We ran hybrid DFT (HSE06) on technetium substituting for germanium (Tc(Ge)) in rutile GeO2 (P42/mnm) (charge -1, spin 1, about D2h symmetry, nucleus: Ge with 6 O at 1.83 to 1.93 Å, 2.9 Å from the atom with the most spin, mean of 2 alike) and found that its nuclear quadrupole coupling constant C_Q of ⁷³Ge is -29.0 MHz, its electric field gradient asymmetry parameter is 0.31, its Voronoi atomic spin population ρ is -0.002 electrons and its local s-channel spin population (PAW-sphere projection) is -0.002 electrons.